IrF3 (R-3c), (10-10) surface, atoms: as cut by r2SCAN+rVV10 → semilocal ionisation energy 6.09 eV, semilocal electron affinity 4.37 eV
Cs2In7Sb (P4mm) by r2SCAN+rVV10 → mean surface energy of the equilibrium shape 0.54 J/m², share of the equilibrium shape on its main form of face 20 %, flatness of the equilibrium shape 1.12, elongation of the equilibrium shape 1, sphericity of the equilibrium shape 0.97, formation energy of a 5 nm particle -0.149 eV per atom
B8O (Cm) by r2SCAN+rVV10 → magnetic moment 0.00 μB per atom
GaCoLu (Pnma), (101) slab by DFT-r2SCAN (remark: on (101), N next to Lu, H to Co and Lu) → barrier to splitting adsorbed NH3 in r2SCAN 0.76 eV, transition-state energy for splitting NH3 in r2SCAN -0.36 eV
SnNi4Zr (F-43m), (110) slab by DFT-r2SCAN → surface energy 1.79 J/m²
GeSi2O6 (C2) by DFT-HSE06 → theoretical band gap 6.81 eV
CoO2 (cobalt(IV) oxide) (C2/m) by r2SCAN+U → shear modulus 50 GPa, Young's modulus 133 GPa
Cu3SbSe4 (I-42m) by r2SCAN+rVV10 → magnetic moment 0.00 μB per atom